Compound & System & Method & Remark & Result \\
\hline
isolated neutral Co–Ru atom pair & lowest electronic state found, relative to the separated-atom limit & scalar-relativistic ωB97M-V & not checked against measurements & E_int at R = 0.7 Å 541.3 eV; E_int at R = 0.8 Å 304.4 eV; E_int at R = 0.9 Å 177.7 eV; E_int at R = 1 Å 105.3 eV; E_int at R = 1.1 Å 62.23 eV; E_int at R = 1.2 Å 36.40 eV \\
isolated neutral Ca–Ge atom pair & lowest electronic state found, relative to the separated-atom limit & scalar-relativistic MP2 & not checked against measurements & E_int at R = 1.8 Å 4.841 eV; E_int at R = 2 Å 2.465 eV; E_int at R = 2.2 Å 0.526 eV; E_int at R = 2.4 Å -0.594 eV \\